First-principles data

When Ce₂Br₅ in P2₁/m is calculated with hybrid DFT (HSE06) (remark: doubtful), the calculated band gap is 0.8 eV.